{"compound": "(001) face of germanium (2×1 structure, rest of the surface covered with Cl)", "system": "band of the umbrella of SiH3 bonded to Ge (one mode per cell) at the reacting site after the step SiH4(g) → SiH3* + H* (at the two atoms of one dimer (bare Ge and bare Ge)), lateral cell size 2.6 nm²", "method": "r2SCAN+rVV10", "remark": "the product may have lower forms", "harmonic frequency ω [cm^-1]": 838, "harmonic wavenumber after deuteration (H → D) [cm^-1]": 619}